| Crystal | Case | Functional | Remark | ¹¹⁵In Fermi contact hyperfine coupling [MHz] | A$_{min}$(¹¹⁵In) (hyperfine principal value of smallest magnitude) [MHz] | A$_{mid}$(¹¹⁵In) (hyperfine principal value of intermediate magnitude) [MHz] | ¹¹⁵In HFCC (largest-magnitude principal component) [MHz] |
|---|---|---|---|---|---|---|---|
| amorphous InGaZnO_x (In/Ga/Zn molar ratio 1/4/1) | In atom (neighbours O at 2.04, 2.06, 2.17, 2.22 and 2.57 Å; nearest metal Ga at 3.23 Å; 4.25 Å from the defect) at an O vacancy holding one H (charge 0; as H on metal; the missing O was bonded to 1 In, 1 Ga and 1 Zn; nearest metals In at 1.9 Å, Ga at 1.9 Å, Zn at 2.3 Å, Ga at 3.5 Å and Ga at 3.7 Å) | LAK on r2SCAN geometries | not checked against measurements; a learned potential made the glass; it may ionize in a larger cell; the isotropic part lacks core polarization; this form is never the stable one in HSE06 | 794 | 789 | 792 | 801 |
| amorphous indium zinc oxide with an atomic In:Zn ratio of 5:1 | In atom (neighbours O at 2.18, 2.24, 2.28, 2.34, 2.39 and 2.54 Å; H at 1.82 Å; nearest metal In at 3.26 Å; 1.82 Å from the defect) at an O vacancy with one H 2.3 Å away (charge 0; as H on metal; the missing O was bonded to 3 In; the metals nearest to the vacant site are In at 1.9 Å, In at 2.1 Å, In at 2.2 Å, In at 2.9 Å and In at 3.3 Å) | r2SCAN meta-GGA | not checked against measurements; a learned potential made the glass; it may ionize in a larger cell; this method's Ga and In couplings were 30 to 70% too small in two measured radicals; the isotropic part lacks core polarization; this form is never the stable one in HSE06 | 186 | 177 | 178 | 204 |